Calculated properties

crystal & space group & theory & density of states within about 0.4 eV of the Fermi level [states/eV per atom] \\
\hline
titanium indium carbide Ti$_4$In$_2$C & I4$_1$/amd, tetragonal & BLYP & 0.823 \\